Q: What does PBEsol give for WNbO4 (P-6m2, hexagonal) (biaxially strained by +1.5% in the (0001) plane) (remark: doubtful)?
A: The average DOS within approximately ±0.4 eV of the Fermi level is 0.320 states/eV per atom.

Task: estimate the AM05 result for V2AlGaO6 (R3) (remark: doubtful).
Answer: average DOS within approximately ±0.4 eV of the Fermi level 0.402 states/eV per atom and near-E_F spin polarization 91.12 %

Task: estimate the PBEsol result for Mn substituting for V in VMo3N4 (P-3m1) (1 in 4) (remark: doubtful).
Answer: average DOS within approximately ±0.4 eV of the Fermi level 0.452 states/eV per atom

Q: What does optB88-vdW give for a neutral Al vacancy defect (4-fold site) in Al4CuPt (R-3m, rhombohedral) (supercell of 24 atoms)?
A: The average DOS within approximately ±0.4 eV of the Fermi level is 0.326 states/eV per atom.

Task: estimate the SCAN result for a neutral Hg vacancy in BaHg (Pm-3m) (32-atom cell).
Answer: average DOS within approximately ±0.4 eV of the Fermi level 0.764 states/eV per atom

Q: What does PBE give for Si incorporated on the Al sublattice in CuAl2 (P-3m1, trigonal) (substitution level 1/18)?
A: The average DOS within approximately ±0.4 eV of the Fermi level is 0.272 states/eV per atom.

Q: What does r2SCAN give for In incorporated on the Si sublattice in La3Si2 (P4/mbm, tetragonal) (substitution level 1/12)?
A: The average DOS within approximately ±0.4 eV of the Fermi level is 0.900 states/eV per atom.

Q: What does LDA give for InAl3C3 (P-6m2)?
A: The average DOS within approximately ±0.4 eV of the Fermi level is 0.254 states/eV per atom.

Q: What does PBE give for Sb substituting for Se in a sheet of PtSe2 (4.17% Sb)?
A: The average DOS within approximately ±0.4 eV of the Fermi level is 0.167 states/eV per atom.

Q: What does PBE give for W substituting for Mo (next to 4 Ir and 8 Mo) in Mo6IrCu (P4/mmm) (16.7% W)?
A: The average DOS within approximately ±0.4 eV of the Fermi level is 0.833 states/eV per atom.

Q: What does PBE give for a neutral Mg vacancy defect in BiMgYSb (P4/nmm, tetragonal) (supercell of 32 atoms) (remark: doubtful)?
A: The average DOS within approximately ±0.4 eV of the Fermi level is 0.413 states/eV per atom.

Q: What does PBEsol+D3(BJ) give for a neutral Si vacancy (site 2 of 5) in Si5C3 (Pm) (32-atom cell)?
A: The average DOS within approximately ±0.4 eV of the Fermi level is 0.193 states/eV per atom.